First-principles data

bare (110) face of tungsten, reaction MoCp2H2 → MoH(C5H5)2* + H* (MoCp2H2 = bis(cyclopentadienyl)dihydridomolybdenum) at a full inhibitor layer of aniline (bound by aniline → C6H6N* + ½ H2; 2.0 per nm²), less one molecule per cell,, in-plane cell area 1.48 nm², pressure of the gas 10 Pa; transition-state theory on r²SCAN+rVV10 (remark: not checked against measurements; an unconfirmed saddle; with estimated vibrations); Arrhenius Ea of the reaction from the adsorbed state at 250 °C 0.13 eV; log10 of the prefactor of the reaction from the adsorbed state in s⁻¹ at 250 °C 13.1; base-10 logarithm of the unimolecular rate constant from the adsorbed state in s⁻¹ at 250 °C 11.9; log10(k_rev/s⁻¹) at 250 °C 12.1; log10 of the fraction of impinging molecules that react at 250 °C 0.0
IrF4(ads) on Ir(211); optB88-vdW//rev-vdW-DF2 (remark: the same calculation in rev-vdW-DF2 missed its lab check; some starts fell apart, so it may be short-lived); energy of adsorption (negative = exothermic) -3.38 eV; formation energy with Ir(s), HF(g) and H2(g) as reference states 1.06 eV
baddeleyite-type HfO2, Rh(i), N↑ − N↓ equivalent to 1 μB at q = +2 and 0 μB at q = +1; DD-r²SCAN; (2+/+) double donor level above the valence band 2.74 eV; (2+/+) double donor level below the conduction band 3.84 eV
Al(N(CH3)2)(EtCp) adsorbed on Al-terminated RuAl(100); optB88-vdW//rev-vdW-DF2 (remark: the same calculation in rev-vdW-DF2 missed its lab check); reaction energy to form it from solid aluminum and gaseous CH4, NH3 and H2 6.50 eV
gas-phase dissociative electron attachment e⁻ + SiMe(OH)2 → Si(OH)2 + CH3⁻; B2GP-PLYP-D3(BJ)//ωB97X-D3(BJ) (remark: not checked against measurements); thermochemical reaction threshold ΔE(0 K) 1.75 eV
the second transition state in the aqueous cleavage of the Si-C bond of Si(OH)F2-CH3 (a cluster model of a low-k organosilicate) by HF, 3 further explicit waters, etchant at 1 mol/L, associative path; at this point: Si-C breaks and 2 H transfers; ωB97M-V/SMD//B3LYP-D4; Wiberg bond index (WBI) for the Si-C bond to the departing group 0.44; intrinsic atomic orbital partial charge on the central silicon atom 1.98 e; IAO atomic charge on the departing C atom -0.88 e
glassy InGaZnO4, In atom (neighbours O at 2.05, 2.11, 2.15, 2.15 and 2.26 Å; nearest metal Zn at 3.02 Å; 3.24 Å from the defect) at interstitial H (charge 0; as H on metal; nearest metals Zn at 1.7 Å, Zn at 1.8 Å, In at 2.4 Å, Zn at 2.5 Å and In at 3.2 Å); DFT-r2SCAN (remark: a learned potential made the glass; this form is never the stable one in HSE06); s-orbital spin population in the atom's PAW sphere -0.001 electrons; on-site p spin magnetisation within the PAW radius -0.002 electrons; spin-up minus spin-down d occupation in the atom's PAW sphere 0.000 electrons
CHCCHCCCHCO(ads) on Ru(10-11); rev-vdW-DF2 (remark: this method missed its lab check); formation energy referenced to gas-phase CH4, H2O and H2 6.12 eV
adsorbed AlCl3 on β-Si3N4(0001) with surface Si–H and NH densities of 6.0 and 6.0 nm⁻², molecularly adsorbed at 0.67 per nm²; rev-vdW-DF2//r²SCAN+rVV10 (remark: not checked against measurements; counts from the monomer, though the vapour can be largely dimers); adsorption energy, defined as E(adsorbate/surface) − E(surface) − E(free adsorbate) -1.46 eV
pristine AlN (10-10) facet, surface Al atom (bonded to 3 N, and to N of the adsorbate; level with the adsorbate-free surface's top heavy atom) beside intact adsorbed HNMe2, adsorbed at an areal density of 1.08/nm²; r²SCAN on r²SCAN+rVV10 geometries; Bader effective charge of aluminum in the ground state 2.39 e; atoms-in-molecules (AIM) charge on Al with the core vacancy present and its charge counted 2.68 e
short-circuited metal-insulator-metal stack (metal: Pt(111), insulator: wurtzite Al0.67Sc0.33N(0001)), 8 cation planes thick, ordered alloy with zigzag chains of the rarer cation, fcc Pt strained to fit the film, abrupt single-domain model, with 1/3 N added for each outermost cation at its top interface, polarized toward the top interface, planes counted from the interface that the polarization points away from; r²SCAN+rVV10 (remark: not checked against measurements); DOS at the Fermi level in cation layer 7 0.0026 per eV per cation; DOS at the Fermi level in cation layer 8 0.016 per eV per cation
h-BN (space group P63/mmc), Er on B's site, with the pure elements as reservoirs; r²SCAN+rVV10 with HSE06 band edges (remark: not converged with the cell's size; the guest's 4f shell is frozen; not checked against measurements); formation energy ΔEf with the Fermi level at the center of the bandgap 3.26 eV; preferred defect charge q with the electron chemical potential at mid-gap 0.00 e
Ni(acac) adsorbed on Al/Ni-terminated NiAl(110) precovered with 12.8 Al per nm², 0.94 nm² cell, acac: acetylacetonate; rev-vdW-DF2 (remark: an adsorbed state may be short-lived); shortest Ni–Al bond length between adsorbate and surface 2.33 angstrom; shortest O–Al bond length between adsorbate and surface 1.77 angstrom; Ni–C bond distance in the adsorbate 2.13 angstrom; longest C-C bond length in the adsorbate 1.53 angstrom; max. C-O bond length (adsorbate) 1.42 angstrom
HCl on a fluorinated bixbyite In2O3(111) slab with 3.4 F in bridging sites per nm², molecularly adsorbed at 0.56 per nm²; HSE06-D3//r²SCAN+rVV10 (remark: not checked against measurements; at best metastable, as a reacted form is lower in r2SCAN+rVV10); adsorption energy, defined as E(adsorbate/surface) − E(surface) − E(free adsorbate) -0.22 eV
VOCl3 + BH3 → VH(O)Cl2 + BH2Cl (gas-phase ligand exchange); ωB97M-V//ωB97X-D3(BJ) (remark: not checked against measurements); H(products) − H(reactants) at 298 K 20.4 kJ/mol; ΔG_rxn (100 °C, 1 bar) 9.5 kJ/mol; ΔG_rxn (200 °C, 1 bar) 6.6 kJ/mol; ΔG_rxn (300 °C, 1 bar) 3.8 kJ/mol; ΔG_rxn (400 °C, 1 bar) 1.0 kJ/mol
hexagonal La2O3 (space group P-3m1), Sn migration by the interstitial mechanism, path: the lowest for long-range travel within one plane, charge 0; DFT-PBEsol (remark: not checked against measurements); lowest eigenvalue of the saddle-point elastic dipole tensor relative to the orientation-averaged ground state (positive for lattice expansion) -9.5 eV; middle principal value of the elastic dipole difference between the transition state and the orientational average of the ground state, positive for expansion -3.9 eV; maximum eigenvalue of the elastic dipole difference P_saddle − ⟨Pgs⟩, with ⟨ ⟩ the average over orientations (positive = expansive) 15.3 eV